Calculated properties

## InGaZnO₄ (amorphous, low density, 4.75 g/cm³), O atom (bonded to 1 In and 3 Zn; 3.46 Å from the defect) at an O vacancy holding two H (charge +2; as one H on metal and a hydroxyl; the missing O was bonded to 2 In, 1 Ga and 1 Zn; nearest metals Zn at 2.0 Å, Ga at 2.1 Å, In at 2.6 Å, In at 2.7 Å and Ga at 3.3 Å)
DFT-r2SCAN results
remark: not checked against measurements; a learned potential made the glass; without the cell's charged background, about 0.2 eV higher per unit of positive charge; with the core hole its sign may differ
initial-state O 1s core-level shift (CLS) from the mean O binding energy in the defect-free film: 0.19 eV
initial-state O 1s core-level shift (CLS) from the same atom's binding energy in the pristine structure: 0.42 eV